Task: estimate the PBEsol (partly with r²SCAN force constants) + T-matrix result for Te at a substitutional site in cubic diamond (C) (charge -1, 1 unpaired electron, Te relaxed off the site) (remark: not checked against measurements; leaves out scattering by the defect's spin or reorientation; from a small supercell, whose images affect the defect strongly).
Answer: lowest resonant phonon-scattering frequency, sharp or broad, from the scattering phase shifts 5.2 THz

Q: What does r²SCAN + T-matrix give for an interstitial Fe atom in beta-Ga2O3 [C2/m, No. 12] (charge +1, 3 unpaired electrons) (remark: not checked against measurements; the defect's scattering is probably a little low; a charged defect's resonance can depend on the cell's size; leaves out scattering by the defect's spin or reorientation; rough, as an atom is too loosely held to be harmonic)?
A: The lowest resonant phonon-scattering frequency, sharp or broad, from the scattering phase shifts is 1.2 THz.